cubic CaZrO3 (Pm-3m) (initial space group Cmmm) was studied in MACE-MPA-0+D3(BJ) (machine-learned potential), where its energy relative to the Pm-3m structure equals 0.00 meV/atom.

Within PBE, a freestanding sheet of Hf2Zr2Se3S5 (biaxial strain ε∥ = -1.5%) is found to have an ionization energy of 5.9 eV.

Within PET-OMat-S (machine-learned potential), CoAgAl2 (P4/mmm) (-3% biaxial strain in the (001) plane) is found to have a lowest optical phonon at the zone centre (negative if imaginary) of 74.38 cm⁻¹.

tetragonal Ti2Ir3Pt3B2 (P4mm) (at p = 3 GPa) was studied in PBE, where its lattice constant a equals 3.899 Å, its lattice constant c equals 9.498 Å, its density equals 14.71 g/cm³, its mean distance to the nearest neighbour equals 2.187 Å, its shortest distance from Ir to its first shell of neighbours equals 1.968 Å and its longest distance from Ir to its first shell of neighbours equals 2.114 Å.

Within LDA, trigonal Ga3AlAs4 (P3m1) (at p = 1 GPa) is found to have a hole mass (harmonic mean over directions) of 0.139 m_e.

Within r2SCAN, tetragonal In3GaTe4 (I422) (biaxially strained by +3% in the (110) plane) is found to have a volume of 34 Å³ per atom.

Within r2SCAN, Ac2ZnSn (Fm-3m) is found to have a volume of 32 Å³ per atom.

Within PBEsol, R-Nb2O5 (ε_[010] = +1.5%, uniaxial) is found to have an energy relative to the unstrained cell of 2.132 meV/atom and a uniaxial stress, positive in tension of 3.364 GPa.